First-principles data

1. aqueous reaction HF + SiF3(C(SiH3)3) → SiF4 + SiH3(CH(SiH3)2), pure water as a continuum only, non-dissociated solutes at 1 mol/L: LC-ωPBE-D3(BJ)/SMD//B3LYP-D4 (remark: checked against only a few measurements; the continuum hydrates HF too weakly) Gibbs energy of reaction at 25 °C -82.6 kJ/mol
2. hydroxylated monoclinic HfO2(-111), with 2.3 terminal OH and 2.3 bridging OH per nm², N atom (in C16H41HfN4; bonded to 2 C and Hf; one of 3 alike) of reacted Hf(NEt2)4 (turned into C16H41HfN4 (with H from the slab, on O)), coverage 0.57 per nm²: PBEsol ΔSCF on r2SCAN+rVV10 geometries (remark: not checked against measurements; other products may be lower) core-level N 1s binding-energy shift (relative to N bonded to 2 C and Hf in gaseous Hf(NEt2)4) -0.61 eV
3. α-cristobalite SiO2(101) with 4.9 single silanols per nm², band of the Si-O stretch of OH bonded to Hf and Si (mixed with the torsion of OH bonded to Si; 2 modes per cell) at the reacting site before the step Hf-O-H* + Ti(OMe)4 → Hf-O-Ti(OMe)3* + MeOH (earlier: HfCl4 binds at O-H and loses Cl as HCl, then H2O replaces the grafted group's Cl with OH, releasing HCl (three times)), 1.6 nm² cell: r2SCAN+rVV10 (remark: such values missed their lab check in r2SCAN+rVV10) harmonic wavenumber (intensity-weighted mean) 843 cm-1, harmonic wavenumber with D in place of H 720 cm-1
4. cubic Y2O3, Ca–N complex (Ca_Y–N_O), charge +1, spin 1/2, on the Y site with 6 O at a mean 2.28 Å, about C1 symmetry, nucleus: O with 1 N at 1.39 Å, 1 Ca at 2.32 Å and 2 Y at 2.44 to 2.52 Å, 1.39 Å from the atom with the most spin: r2SCAN on HSE06 geometries quadrupole coupling eQVzz/h of ¹⁷O -11.4 MHz, net spin on the atom (in its Voronoi cell) 0.210 electrons
5. O interstitial in 2:3:1 (In:Ga:Zn) amorphous In-Ga-Zn oxide, charge 0, as a peroxide ion, with O bonded to Ga at 2.09 Å, In at 2.26 Å, In at 2.42 Å, and O bonded to In at 2.18 Å, In at 2.28 Å: DFT-r2SCAN (remark: a learned potential made the glass) O-O bond length 1.497 Å, highest harmonic wavenumber of the defect's atoms, with the host held 865 cm-1, mean Bader charge of that O -0.72 e
6. GaN:Be,Ti (12.5 and 12.5 cat%, respectively), layered hexagonal structure with the layers fixed flat, no applied stress, one SQS realization with cell contents Ga36Be6Ti6N48: DFT-PBEsol (remark: not checked against measurements) lattice constant a 3.268 Å, lattice constant c 4.675 Å
7. HfO2 (Pca2₁) doped with Ti at 6.25% of the cation sublattice, Hf30Ti2O64 SQS supercell, one configuration, matched to the polar phase's (001) plane at +2% biaxial strain, own lowest-energy orientation: r2SCAN+rVV10 (remark: not checked against measurements) calculated band gap (counting any defect levels) 3.43 eV
8. intermediate in the gas-phase ligand-exchange reaction MoCl5 + Al(N(CH3)2)3 → Mo(N(CH3)2)Cl4 + Al(N(CH3)2)2Cl, doublet intermediate bearing both the old and the new bond: PW6B95-D3(BJ)//ωB97X-D3(BJ) (ωB97X-V for some structures) (remark: not checked against measurements) enthalpy at 298 K relative to the separated reactants -154.1 kJ/mol
9. NiCl2(ads) → NiCl(ads) + Cl(ads) on Si-terminated NiSi2(111) at an Cl precoverage of 8.7 nm⁻², periodic surface cell of 1.15 square nanometres: harmonic transition-state theory on RPBE//rev-vdW-DF2 (remark: the surface itself rearranges; the saddle has no imaginary mode on a rigid slab; the reactant is unbound in this method, so this means little) log10 of the forward rate constant in s⁻¹ (200 °C) 7.7, log10 of the forward rate constant in s⁻¹ (300 °C) 8.7, log10 of the forward rate constant in s⁻¹ (400 °C) 9.4
10. β-ZrF4(100) with one added ZrF4 unit, reaction Zr(THF)* + THF(g) → Zr(THF)2* at the added Zr atom (originally bonded to 6 F), 1.54 nm² cell: ωB97M-V//r2SCAN+rVV10 (remark: not checked against measurements; a state may be metastable) reaction energy of the ligand's uptake -1.51 eV
11. Fe diffusion in bulk fcc Al: DFT-PBEsol (remark: the same calculation in r2SCAN missed its lab check) energy of the substitutional Fe above the most stable state of Fe there 0.00 eV, energy of the pair of substitutional Fe and a vacancy on Al sites above the most stable state of Fe there 0.75 eV, energy of the Fe interstitial or interstitialcy above the most stable state of Fe there 1.04 eV
12. an O vacancy with added N near the interface of HfO2/SiO2 on Si0.75Ge0.25(001) strained to Si, 0.1 Å into the amorphous SiO2 from interface 1, the upper (001) face of Si0.75Ge0.25 against SiO2: DFT-HSE06 (remark: one site in one model; not checked against measurements) binding energy (positive if bound) relative to a free N atom (charge 0 before and after) 5.18 eV, binding energy (positive if bound) relative to a free N atom (charge -1 before and after) 7.83 eV, binding energy (positive if bound) relative to a free N atom (Fermi level at the VBM of Si0.75Ge0.25) 5.18 eV, binding energy (positive if bound) relative to a free N atom (Fermi level at mid-gap of Si0.75Ge0.25) 5.46 eV, binding energy (positive if bound) relative to a free N atom (Fermi level at the CBM of Si0.75Ge0.25) 5.92 eV